DFT results

We ran r2SCAN on a neutral missing scandium atom (site 1 of 3) in Sc5GaN6 in Pmmm (48-atom cell) and found that its mean outward relaxation of the nearest neighbours around the defect is 0.146 angstrom and its max. displacement of host atoms is 0.169 angstrom.
When a neutral missing platinum atom (4-fold site) in Ca2Pt3AgGe4 in P-4m2 (30-atom cell) is calculated with r2SCAN, the mean outward relaxation of the nearest neighbours around the defect is 0.109 angstrom and the max. displacement of host atoms is 0.136 angstrom.
We ran r2SCAN on a neutral missing aluminum atom (next to 11 Al and 1 Ge) in Al8Ge in I4/mmm (27-atom cell) and found that its mean outward relaxation of the nearest neighbours around the defect is -0.033 angstrom and its max. displacement of host atoms is 0.132 angstrom.
We ran r2SCAN on a neutral P vacancy in BaPdCu5P2 in P4/mmm (36-atom cell) and found that its mean outward relaxation of the nearest neighbours around the defect is -0.039 angstrom and its max. displacement of host atoms is 0.129 angstrom.
When a neutral calcium-on-lanthanum antisite defect in CaLa2Zn in Immm (36-atom cell) is calculated with PBEsol, the mean outward relaxation of the nearest neighbours around the defect is 0.046 angstrom and the max. displacement of host atoms is 0.155 angstrom.
When a neutral missing tantalum atom in TaRhNi4 in F-43m (24-atom cell) is calculated with r2SCAN, the mean outward relaxation of the nearest neighbours around the defect is 0.010 angstrom and the max. displacement of host atoms is 0.028 angstrom.
We ran r2SCAN on a neutral missing nitrogen atom in CaRhN in P4_2/mmc (24-atom cell) and found that its mean outward relaxation of the nearest neighbours around the defect is -0.014 angstrom and its max. displacement of host atoms is 0.093 angstrom.
We ran r2SCAN on a neutral scandium-on-indium antisite defect (site 3 of 3) in YSc2In3N6 in Pmm2 (24-atom cell) and found that its mean outward relaxation of the nearest neighbours around the defect is -0.051 angstrom and its max. displacement of host atoms is 0.069 angstrom.
We ran r2SCAN on a neutral missing fluorine atom (next to 1 Al and 1 Co) in CoAl2F9 in P-3m1 (36-atom cell) and found that its mean outward relaxation of the nearest neighbours around the defect is 0.167 angstrom and its max. displacement of host atoms is 0.401 angstrom.
When a neutral indium-on-aluminum antisite defect in HfZrInAl in P4mm (32-atom cell) is calculated with r2SCAN, the mean outward relaxation of the nearest neighbours around the defect is 0.038 angstrom and the max. displacement of host atoms is 0.042 angstrom.
We ran r2SCAN on a neutral missing aluminum atom (site 1 of 2) in ScGa3Al2N6 in R3 (48-atom cell) and found that its mean outward relaxation of the nearest neighbours around the defect is 0.220 angstrom and its max. displacement of host atoms is 0.368 angstrom.
We ran r2SCAN on a neutral Co vacancy in Hf2FeIr2CoGa2 in P-4m2 (32-atom cell) (remark: doubtful: the run may have ended in a false, metastable or unconverged electronic or spin state) and found that its mean outward relaxation of the nearest neighbours around the defect is -0.066 angstrom and its max. displacement of host atoms is 0.126 angstrom.
When a neutral missing arsenic atom (site 2 of 5) in Al6As5Sb in Pm (24-atom cell) is calculated with r2SCAN, the mean outward relaxation of the nearest neighbours around the defect is -0.111 angstrom and the max. displacement of host atoms is 0.427 angstrom.
When a neutral La vacancy (next to 2 Pd and 1 Pt) in La8PtPd5 in I-4 (28-atom cell) is calculated with r2SCAN, the mean outward relaxation of the nearest neighbours around the defect is 0.350 angstrom and the max. displacement of host atoms is 1.398 angstrom.
When a neutral Sn vacancy in Mg3CdSn2O8 in C2/m (28-atom cell) is calculated with r2SCAN, the mean outward relaxation of the nearest neighbours around the defect is 0.247 angstrom and the max. displacement of host atoms is 0.316 angstrom.
We ran r2SCAN on a neutral Yb-on-Ir antisite in YbIr2 in Fd-3m (24-atom cell) and found that its mean outward relaxation of the nearest neighbours around the defect is 0.075 angstrom and its max. displacement of host atoms is 0.103 angstrom.
When a neutral scandium-on-molybdenum antisite defect (next to 6 Mo and 2 Sc) in ScMo5 in Cmmm (36-atom cell) is calculated with r2SCAN, the mean outward relaxation of the nearest neighbours around the defect is 0.069 angstrom and the max. displacement of host atoms is 0.094 angstrom.
We ran r2SCAN on a neutral Sc vacancy in ScInGaN3 in Cc (36-atom cell) and found that its mean outward relaxation of the nearest neighbours around the defect is 0.239 angstrom and its max. displacement of host atoms is 0.344 angstrom.
We ran r2SCAN on a neutral missing germanium atom (site 2 of 5) in SnGe7 in C2/m (32-atom cell) and found that its mean outward relaxation of the nearest neighbours around the defect is -0.388 angstrom and its max. displacement of host atoms is 0.921 angstrom.
We ran r2SCAN on a neutral W-on-Mo antisite (next to 8 W) in Nb2W4Mo3 in P-3m1 (36-atom cell) and found that its mean outward relaxation of the nearest neighbours around the defect is 0.001 angstrom and its max. displacement of host atoms is 0.002 angstrom.
We ran r2SCAN on a neutral missing niobium atom (next to 12 Mn and 4 Nb) in Nb3Mn8Si in P3m1 (36-atom cell) (remark: doubtful) and found that its mean outward relaxation of the nearest neighbours around the defect is -0.007 angstrom and its max. displacement of host atoms is 0.126 angstrom.
We ran r²SCAN+D3(BJ) on a neutral Pt-on-Te antisite (site 1 of 2) in HfPt3Se6Te2 in P3m1 (36-atom cell) and found that its mean outward relaxation of the nearest neighbours around the defect is -0.095 angstrom and its max. displacement of host atoms is 0.155 angstrom.
We ran r2SCAN on a neutral missing barium atom in Ba2IrCuO6 in I4/m (30-atom cell) (remark: not the ground state; doubtful) and found that its mean outward relaxation of the nearest neighbours around the defect is 0.034 angstrom and its max. displacement of host atoms is 0.334 angstrom.
We ran r²SCAN+D3(BJ) on a neutral W vacancy (next to 2 S and 4 Se) in TaW3S5Se3 in Pm (24-atom cell) and found that its mean outward relaxation of the nearest neighbours around the defect is 0.068 angstrom and its max. displacement of host atoms is 0.480 angstrom.
We ran HSE06 on a neutral missing fluorine atom (site 4 of 6) in K2AsHF6 in P1 (30-atom cell) and found that its mean outward relaxation of the nearest neighbours around the defect is -0.548 angstrom and its max. displacement of host atoms is 1.012 angstrom.
When a neutral silver-on-germanium antisite defect in AgAlGeSe4 in I-4 (35-atom cell) is calculated with r2SCAN, the mean outward relaxation of the nearest neighbours around the defect is 0.188 angstrom and the max. displacement of host atoms is 0.310 angstrom.
When a neutral Ge-on-Pd antisite in Pt2PdGe in Fmmm (32-atom cell) is calculated with r2SCAN, the mean outward relaxation of the nearest neighbours around the defect is 0.009 angstrom and the max. displacement of host atoms is 0.192 angstrom.
We ran r2SCAN on a neutral missing gallium atom in Ba3In3Ga2 in P6_3/mmc (32-atom cell) and found that its mean outward relaxation of the nearest neighbours around the defect is -0.142 angstrom and its max. displacement of host atoms is 0.278 angstrom.
When a neutral Fe vacancy in FePtCu2 in I-4m2 (32-atom cell) is calculated with r2SCAN, the mean outward relaxation of the nearest neighbours around the defect is -0.028 angstrom and the max. displacement of host atoms is 0.057 angstrom.
We ran r2SCAN on a neutral Cr-on-Al antisite in Cr6AlP in Pm-3 (32-atom cell) and found that its mean outward relaxation of the nearest neighbours around the defect is -0.020 angstrom and its max. displacement of host atoms is 0.021 angstrom.
When a neutral Ni vacancy (next to 2 Fe, 8 Ni and 2 Pt) in FePt3Ni12 in I4/mmm (32-atom cell) is calculated with r2SCAN, the mean outward relaxation of the nearest neighbours around the defect is -0.025 angstrom and the max. displacement of host atoms is 0.072 angstrom.
We ran r2SCAN on a neutral missing magnesium atom in MgRh2Si in Fm-3m (32-atom cell) and found that its mean outward relaxation of the nearest neighbours around the defect is -0.051 angstrom and its max. displacement of host atoms is 0.053 angstrom.